First-principles data

Formula; Symmetry; Theory; Spin-orbit-induced spin splitting in the valence band [meV]; Valence-band linear Rashba/Dresselhaus spin-splitting coefficient [eV Å]; Spin-splitting energy ΔE (CB) [meV]; SOC-induced spin-splitting parameter α (conduction band) [eV Å]
Cu4BaP10; R3m, rhombohedral; r2SCAN+SOC; 0.00; 0.06; 0.00; 0.07
ReHg2O5; P-1, triclinic; r2SCAN+SOC; 0.00; 0.00; 0.00; 0.00
CdRb2Fr2Sb2; R-3m, rhombohedral; r2SCAN+SOC; 0.00; 0.00; 0.00; 0.00
TiCu2K2Te4; C222, orthorhombic; r2SCAN+SOC; 11; 0.20; 0.00; 0.11